Calculated properties

Crystal & Space group & System & Theory & Remark & Result \\
\hline
Au2Ca4Ge & R-3m & (10-11) surface plane, 8.6 Å film & MACE-MPA-0 (machine-learned potential) & - & specific surface energy 0.6 J m-2 \\
Mg3Y & Pm-3m & neutral Mg vacancy (V_Mg), 32-atom cell & LAK & - & mean density of states in a window of roughly ±0.4 eV centred on EF 0.686 states/eV per atom \\
CaAg2Se2 & P-3m1 & Bi substituting for Ca, 1 in 6 & r2SCAN & - & substitution energy E_sub 5.1 eV \\
La3N6Ti2 & I4/mmm & (101) surface plane, 11.6 Å film & LDA & - & mean density of states in a window of roughly ±0.2 eV centred on EF 0.361 states/eV per atom \\
Bi2Hg & P-3m1 & (0001) surface plane, 10.7 Å film & r2SCAN+D4 & - & mean density of states in a window of roughly ±0.2 eV centred on EF 0.882 states/eV per atom \\
As2CsNaPt & Cmcm & (100) surface plane, 6.8 Å film & PBEsol & - & ionization potential 1.4 eV \\
BeHgS2 & R3m & (11-20) surface plane, 9.3 Å film & MS-PBEl & - & electron affinity (EA) 3.9 eV \\
BaGaPd & P6_3/mmc & neutral O at an interstitial site (O_i), 24-atom cell, from the pure elements & HSE06 & doubtful: it includes the strain energy of another functional's geometry & formation energy E_f -3.8 eV \\
Ge3S4Se4Si & P1 & - & rev-vdW-DF2 & - & calculated bandgap 1.6 eV \\
Ba3O9W2 & R-3c & - & WC & - & calculated widest band gap in the vicinity of the Fermi level 3.429 eV; calculated energy of the lowest unoccupied state relative to the highest occupied state 3.429 eV \\
AlMo4S8 & I-4m2 & (001) surface plane, 9.7 Å film & r2SCAN+D3(BJ) & doubtful: it includes the strain energy of another functional's geometry & specific surface energy 0.7 J m-2 \\
F2H3K5 & C2/m & (110) surface plane, 14.6 Å film & PBEsol & - & electron affinity (EA) 0.9 eV \\
CrAu8Ag2 & P-1 & - & PBEsol & not the ground state & mean density of states in a window of roughly ±0.4 eV centred on EF 0.381 states/eV per atom; degree of spin polarisation around EF 19.88 %; maximum site-projected spin moment 3.612 μB \\
Sc3Se2 & Pnma & W at the Sc position (W_Sc) (site 2 of 3), 1 in 24 & r2SCAN & - & mean density of states in a window of roughly ±0.4 eV centred on EF 0.571 states/eV per atom \\
AlFeO4 & I4_1md & neutral O vacancy (V_O) (next to 2 Al and 1 Fe), 36-atom cell & r2SCAN & not the ground state & cell spin magnetic moment 18 μB; maximum site-projected spin moment 2.968 μB \\
Cu5Ir4NiPt4 & P1 & - & HISS & - & calculated bandgap 0.0 eV \\
BaO4W & C2/c & Ca at the W position (Ca_W), 1 in 4 & PBEsol & - & cell spin magnetic moment 0.000 μB; maximum site-projected spin moment 0.842 μB \\
AlMgScY & F-43m & - & r2SCAN & - & mean density of states in a window of roughly ±0.2 eV centred on EF 0.587 states/eV per atom; average vF 3.621 10⁵ m/s \\
Ga3RhSr & I4mm & - & PBEsol & - & stiffness matrix element C33 123.7 GPa; stiffness matrix element C44 34.16 GPa; polycrystalline Poisson's ratio ν (Hill average) 0.325; longitudinal wave speed cL in a polycrystal 4.110 km s⁻¹; shear sound speed (polycrystalline) 2.094 km s⁻¹; Debye temperature ΘD from the average sound velocity 258.3 K \\
Ti2MnTe6 & C2/m & sheet, 2 layers & LDA & - & magnetization M 0.3 μB per atom \\
MoNb10 & C2/m & neutral O at an interstitial site (O_i), 33-atom cell & r2SCAN & - & displacement d_max of the most displaced host atom 0.382 angstrom \\
C4MoSiW2 & P3m1 & - & v2-sregTM & - & mean density of states in a window of roughly ±0.4 eV centred on EF 0.503 states/eV per atom \\
CGeSi3 & R-3m & (11-20) surface plane, 7.2 Å film & HISS & - & work function 5.0 eV \\
Au8Ga3Sn2 & C2/m & Zn at the Ga position (Zn_Ga) (8-fold site), 1 in 6 & PBEsol & - & mean density of states in a window of roughly ±0.4 eV centred on EF 0.319 states/eV per atom \\
HfS2Se4Sn2 & Cm & - & rev-vdW-DF2 & - & enthalpy of formation -0.7 eV per atom \\
Si8Ta2Ti3Zr3 & Pm & neutral Ti vacancy (V_Ti) (site 3 of 3), 32-atom cell, from the pure elements & r2SCAN+SOC & doubtful: it includes the strain energy of another functional's geometry & formation energy E_f 2.8 eV \\
Th3P4-type As4Pa3 & - & Sb at the As position (Sb_As), 1 in 16 & r2SCAN+D4+SOC & - & mean density of states in a window of roughly ±0.4 eV centred on EF 1.816 states/eV per atom \\
Hf4MnRh3 & P4/mmm & (110) surface plane, 9.1 Å film & r2SCAN & - & mean density of states in a window of roughly ±0.2 eV centred on EF 0.540 states/eV per atom \\
Mg4CuZn & - & (100) film, about 13 Å thick, with Ca for the outermost Mg & PBEsol & - & mean density of states in a window of roughly ±0.2 eV centred on EF 0.537 states/eV per atom \\
delta-NW & P-6m2 & La at the W position (La_W), 25% La & r2SCAN & - & mean density of states in a window of roughly ±0.4 eV centred on EF 0.317 states/eV per atom \\
Au2CuSn3 & P6_322 & - & PET-MAD-S 1.6 (machine-learned potential) & - & lowest optical-branch frequency at the BZ center (negative for an imaginary mode) 33.44 cm^-1 \\
Bi2Pd2Sr & P-1 & Sb at the Bi position (Sb_Bi) (5-fold site), 1 in 12 & PBEsol & - & mean density of states in a window of roughly ±0.4 eV centred on EF 0.464 states/eV per atom \\